PBEsol predicts that a Nb$_3$W$_2$Mo$_2$(10$\bar{1}$1) slab (space group #166) (film 7.7 angstroms in thickness) has a surface energy σ of 3.50 J/m². r2SCAN gives a Rb$_2$N$_3$I(100) slab (space group #127) (film 15.5 angstroms in thickness) a surface energy σ of 0.19 J/m². HSE06 gives an Y$_2$Pt(001) slab (space group #62) (film 8.7 angstroms in thickness) (remark: doubtful: it includes the strain energy of another functional's geometry) a surface energy σ of 1.01 J/m². PBEsol predicts that the (100) surface of Ca2LaAu2 (space group P4/mbm) (11.8 Å film) has a surface energy σ of 0.89 J/m². BEEF-vdW predicts that the (1 0 0) facet of SrPdCuGe2 (space group I-4m2, No. 119) (8.6 Å film) (remark: doubtful: it includes the strain energy of another functional's geometry) has a surface energy σ of 0.90 J/m². vdW-DF predicts that a CdInPSe(11$\bar{2}$0) slab (space group #160) (film 6.3 angstroms in thickness) (remark: doubtful: it includes the strain energy of another functional's geometry) has a surface energy σ of 0.51 J/m². PBEsol predicts that a RhAu$_3$Cu$_4$(100) slab (space group #12) (film 6.0 angstroms in thickness) has a surface energy σ of 1.72 J/m². PET-OMat-S (machine-learned potential) gives the (10-10) surface of Y2SiSe (space group R-3m) (4.7 Å film) a surface energy σ of 1.04 J/m². PET-OMat-S (machine-learned potential) predicts that the (001) surface of MgRh2Si (space group Cmcm) (7.0 Å film) has a surface energy σ of 1.72 J/m². HSE03 gives the (010) surface of InGa3N2As2 (space group Cm) (5.4 Å film) (remark: doubtful: it includes the strain energy of another functional's geometry) a surface energy σ of 0.14 J/m². MACE-MPA-0+D3(BJ) (machine-learned potential) gives a HfO$_2$(010) slab (space group #12) (film 11.8 angstroms in thickness) a surface energy σ of 1.70 J/m². PBEsol gives the (100) surface of Ni2AgSn (space group Ama2) (8.8 Å film) a surface energy σ of 1.11 J/m². r2SCAN+rVV10 predicts that a Sc$_2$Co$_2$Si(010) slab (space group #15) (film 10.0 angstroms in thickness) (remark: doubtful: it includes the strain energy of another functional's geometry) has a surface energy σ of 2.04 J/m². r2SCAN+D3(BJ) predicts that a Ca$_2$Cu$_2$Ga(010) slab (space group #15) (film 11.1 angstroms in thickness) has a surface energy σ of 1.15 J/m². MS-B86bl predicts that a Ti$_3$Ga(100) slab (space group #59) (film 4.6 angstroms in thickness) (remark: doubtful: it includes the strain energy of another functional's geometry) has a surface energy σ of 1.97 J/m². HSE12s predicts that a Pt$_5$PdCu$_6$(001) slab (space group #10) (film 19.5 angstroms in thickness) (remark: doubtful: it includes the strain energy of another functional's geometry) has a surface energy σ of 1.40 J/m². LDA predicts that an YSc$_2$ZrSb$_2$(100) slab (space group #107) (film 6.2 angstroms in thickness) (remark: doubtful: it includes the strain energy of another functional's geometry) has a surface energy σ of 1.40 J/m². vdW-DF3-opt1 predicts that a MoN$_2$(11$\bar{2}$0) slab (space group #187) (film 14.4 angstroms in thickness) (remark: doubtful: it includes the strain energy of another functional's geometry) has a surface energy σ of 3.47 J/m². PBEsol predicts that a BaTiO$_3$(001) slab (space group #15) (film 11.9 angstroms in thickness) has a surface energy σ of 0.55 J/m². PBEsol predicts that a La$_3$Ir(100) slab (space group #62) (film 11.0 angstroms in thickness) has a surface energy σ of 1.07 J/m². r2SCAN+SOC gives a Nb$_8$V$_2$Mo(100) slab (space group #12) (film 15.1 angstroms in thickness) (remark: doubtful: it includes the strain energy of another functional's geometry) a surface energy σ of 2.68 J/m². HSE06 gives a BaN$_3$Cl(010) slab (space group #11) (film 4.4 angstroms in thickness) a surface energy σ of 0.21 J/m². PBEsol predicts that a HfZrCu$_6$(11$\bar{2}$0) slab (space group #148) (film 7.4 angstroms in thickness) has a surface energy σ of 1.93 J/m². PET-OMAD-S (machine-learned potential) predicts that a Sc$_4$TiN$_5$(110) slab (space group #139) (film 4.4 angstroms in thickness) has a surface energy σ of 1.32 J/m². HSE06 gives a CoPd$_3$Ni$_4$(100) slab (space group #139) (film 3.7 angstroms in thickness) (remark: doubtful: it includes the strain energy of another functional's geometry) a surface energy σ of 1.43 J/m². r2SCAN gives a Cs$_2$PdH$_2$(001) slab (space group #58) (film 13.6 angstroms in thickness) a surface energy σ of 0.20 J/m². PBEsol gives an AgCuGa$_4$(101) slab (space group #123) (film 6.8 angstroms in thickness) (remark: doubtful: the cells may differ in a second way, such as a distortion that only some of them made, so their differences needn't come from the stated change) a surface energy σ of 0.87 J/m². PBEsol gives a CdZn$_3$S$_4$(010) slab (space group #8) (film 3.9 angstroms in thickness) a surface energy σ of 0.37 J/m². r2SCAN+SOC predicts that a TaP(100) slab (space group #109) (film 9.9 angstroms in thickness) (remark: doubtful: it includes the strain energy of another functional's geometry) has a surface energy σ of 2.91 J/m². PBEsol gives a MoAl(001) slab (space group #227) (film 6.2 angstroms in thickness) a surface energy σ of 2.46 J/m². PET-MAD-S 1.6 (machine-learned potential) predicts that the (11-20) surface of Cd3ZnS3Te (space group R3m) (8.3 Å film) has a surface energy σ of 0.62 J/m². HSE06 gives an In$_3$P$_2$As(100) slab (space group #31) (film 8.4 angstroms in thickness) a surface energy σ of 0.61 J/m².